1. OsAl (Pm-3m, cubic), Y diffusing by the vacancy mechanism, replacing osmium, with an osmium-site vacancy as its partner: RPBE on r2SCAN geometries (remark: not checked against measurements; an upper bound; activation energies built on it missed their lab check) 3D migration barrier 2.63 eV, peak energy of the highest impurity–vacancy exchange step, measured from the most strongly bound impurity–vacancy pair 0.93 eV
2. WC (tungsten monocarbide) (P-6m2, hexagonal), Rh diffusing by the vacancy mechanism, W sublattice, paired with V_W, rich limits at the elemental references or the onset of spontaneous vacancy formation, other compounds not considered: PBEsol on r2SCAN geometries (remark: the same calculation in r2SCAN missed its lab check; diffusion in real samples may be far faster) Q with thermal equilibrium vacancies (W-rich limit) 10.19 eV, Q with thermal equilibrium vacancies (C-rich limit) 9.70 eV
3. WSi2 (I4/mmm), P migration by the interstitial mechanism, on the way P takes a site of Si and pushes that atom out, at the highest saddle for diffusion in three dimensions, P next to 2 Si and 3 W: r2SCAN d_min(P-Si) 2.04 Å, d_min(P-W) 2.14 Å, distance from P to the nearest ideal Si lattice site 1.48 Å, P hop length 2.10 Å
4. Pt on Ni's site in amorphous Ni60Nb40, mean over sites: RPBE on r2SCAN geometries (remark: not checked against measurements; a learned potential made the glass; only 2 sites gave a value; sites were chosen for an easy hop of the host's atom) attractive interaction energy with a neighbouring Ni vacancy (negative if repulsive) 0.18 eV, migration barrier into a neighboring Ni vacancy 0.27 eV
5. the reaction ScCp2Cl* → ScCp2* + Cl* on Al/Sc-terminated Al3Sc(111) precovered with 2.5 (Cp) per nm², 2.03 nm² cell: r2SCAN+rVV10//rev-vdW-DF2 (remark: the same calculation in rev-vdW-DF2 missed its lab check on clean surfaces' barriers; the surface itself rearranges) ΔETS relative to the clean surface (gas-phase reference for both) 1.00 eV
6. fluorinated anatase TiO2(101) surface bearing 10.3 F per nm², ligand transfer F* + AlCl(CH3)2 → CH3* + AlFCl(CH3), which hands CH3 to a top Ti atom (originally bonded to 4 O and 2 F), cell area 1.16 nm²: HSE06-D3(BJ)//r2SCAN+rVV10 (remark: r2SCAN+rVV10 missed its lab check on barriers; a higher saddle may lie on the way; its electronic state is in doubt; the path was followed in a higher electronic state) activation barrier relative to the adsorbed state 0.46 eV
7. AlAs (space group F-43m) doped with Be to 1.4×10²¹ cm⁻³ (6.25% substitution of Al), neutral dopants in a periodic supercell, undoped r2SCAN lattice parameters, without SOC: r2SCAN (remark: not checked against measurements) rms hole–impurity matrix element times supercell volume at momentum transfer 0.78 Å⁻¹, 0.18 eV from the band edge 36 eV Å³
8. elementary step *Al(CH3)3Cl + *Rh(CO)2 → *Al(CH3)2Cl + *Rh(CH3)(CO)2 on the Rh(100) surface: harmonic transition-state theory on optB88-vdW//rev-vdW-DF2 (remark: the same calculation in rev-vdW-DF2 missed its lab check on barriers; the path may rise further; a lower minimum lies just before the saddle; only an estimate, as no saddle converged; further bonds break past the saddle) log10 of the forward rate constant in site⁻¹ s⁻¹ at 200 °C and unit coverages 7.5, log10 of the forward rate constant in site⁻¹ s⁻¹ at 300 °C and unit coverages 8.3, log10 of the forward rate constant in site⁻¹ s⁻¹ at 400 °C and unit coverages 8.8